The W–H complex (W_{Hf}–Hᵢ) in Hf1 O4 Zr1 in #7 (polar orthorhombic phase, Hf and Zr in alternate (001) planes, charge +1, spin 1, about C1 symmetry, nucleus: Zr with 7 O at 2.03 to 2.27 Å, 3.37 Å from the atom with the most spin) was studied in r2SCAN on HSE06 geometries (remark: not checked against measurements), where its ⁹¹Zr quadrupole coupling constant CQ equals 21.7 MHz.
C on N's site next to C on N's site in h-BN in P63/mmc (at the measured lattice, charge +1, spin 1/2, about C2v symmetry) was studied in hybrid DFT (HSE06), where its total spin-up minus spin-down population of the B atoms equals 0.14 electrons, its total spin-up minus spin-down population of the C atoms equals 0.55 electrons and its total spin-up minus spin-down population of the N atoms equals 0.32 electrons.